Calculated properties

crystal; system; method; remark; result
bare TiN(100); "band of the antisymmetric Si-C stretch of CH3 bonded to Si (mixed with the rock of CH3 bonded to Si; N-Si stretch of Si bonded to three C and N; the higher in wavenumber of 2 such; one mode per cell) at the reacting site after the step SiMe3Cl → SiMe3* + Cl*, 1.2 nm² cell"; rev-vdW-DF2; the product may have lower forms; ⟨d⟩ of the stretching bonds 1.895 Å
a-SiO2 terminated by OH at an areal density of 4.1 nm⁻²; band of the symmetric C-H stretch of CH3 bonded to O (3 modes per cell) at the reacting site before the step O-H* + O-Hf(OMe)3* → (O)2Hf(OMe)2* + MeOH (earlier: Hf(OMe)4 monomer binds at O-H and loses OMe as MeOH), 1.5 nm² per periodic cell; GGA-PBEsol; one small patch, and a learned potential made the glass; ⟨d⟩ of the stretching bonds 1.107 Å
aminated monoclinic HfO2(001), with 3.8 bridging NH2 and 3.8 bridging OH per nm²; band of the symmetric C-H stretch of CH3 bonded to Si (3 modes per cell) at the reacting site after the step N-H* + SiMe3(NMe2) → N-SiMe3* + HNMe2, 1.1 nm² cell; GGA-PBEsol; the product may have lower forms; ⟨d⟩ of the stretching bonds 1.104 Å
clean Ru(0001); band of the Ru-C stretch of C bonded to O and Ru (2 modes per cell) at the reacting site after the step W(CO)5* → W(CO)4* + CO* (earlier: W(CO)6 dissociates at its bond to CO), 1.0 nm² per periodic cell; r2SCAN+rVV10; the product may have lower forms; "⟨d⟩ of the stretching bonds 1.887 Å; longitudinal interatomic force constant (Cartesian IFC) of the bond 10.1 eV/Å²"
otherwise bare Si(001)-2×1; band of the Si-H stretch of SiH bonded to two Si and Sn (one mode per cell) at the reacting site before the step H* + H* → H2(g) (at the two atoms of one dimer (Si-H and Sn-H)), 2.4 nm² per periodic cell; GGA-PBEsol; -; ⟨d⟩ of the stretching bonds 1.507 Å
β-Si3N4(0001) with 6.0 NH2 and 6.0 NH per nm²; "band of the antisymmetric N-H stretch of weakly hydrogen-bonded NH2 bonded to Si (the lower in wavenumber of 2 such; 2 modes per cell) at the reacting site after the step N-H* + HfI4 → N-HfI3* + HI, 1.5 nm² cell"; r2SCAN+rVV10; the product may have lower forms; "⟨d⟩ of the stretching bonds 1.012 Å; longitudinal interatomic force constant (Cartesian IFC) of the bond 41.5 eV/Å²; H-bond length d(H···N) 2.41 Å"
Si0.5Ge0.5(100)-(2×1) at 1 ML H coverage (one H on each dimer atom); band of the antisymmetric C-H stretch of CH3 bonded to C (6 modes per cell) at the reacting site after the step Si-H* + Hf(NEtMe)4 → Si-Hf(NEtMe)3* + HNEtMe, 1.2 nm² per periodic cell; GGA-PBEsol; "one random arrangement of the alloy; the product may have lower forms"; ⟨d⟩ of the stretching bonds 1.103 Å
a-InGaZnO4 terminated by OH at an areal density of 6.9 nm⁻²; band of the Hf-O stretch of OH bonded to Ga and Hf (one mode per cell) at the reacting site after the step O-HfCl3* + H2O → O-HfCl2(OH)* + HCl (earlier: HfCl4 binds at O-H and loses Cl as HCl), 1.2 nm² per periodic cell; rev-vdW-DF2; "one small patch, and a learned potential made the glass; other bonds also changed, which the equation doesn't show; the product may have lower forms"; ⟨d⟩ of the stretching bonds 2.113 Å
clean Mo(110); "band of the C-H stretch of CH3 bonded to Mo and Si (the lower in wavenumber of 2 such; 2 modes per cell) at the reacting site before the step Cl* + SiMe3* → SiMe3Cl (earlier: SiMe3Cl dissociates at its bond to Cl), 1.1 nm² per periodic cell"; rev-vdW-DF2; -; ⟨d⟩ of the stretching bonds 1.138 Å
clean Ir(111); band of the antisymmetric C-H stretch of CH2 bonded to C and Ir (one mode per cell) at the reacting site before the step ZnEt* → Zn* + Et* (earlier: ZnEt2 dissociates at its bond to Et), 1.0 nm² per periodic cell; GGA-PBEsol; -; ⟨d⟩ of the stretching bonds 1.105 Å
hydroxylated α-Al2O3(0001) (15.3 bridging OH/nm²); "band of the antisymmetric Ru-C stretch of C bonded to O and Ru (mixed with the skeletal bend at Ru bonded to six C and O; one mode per cell) at the reacting site after the step Ru(chd)(CO)3 → Ru(chd)(CO)2* + CO (chd = 1,3-cyclohexadiene), 1.4 nm² per periodic cell"; rev-vdW-DF2; the product may have lower forms; ⟨d⟩ of the stretching bonds 1.883 Å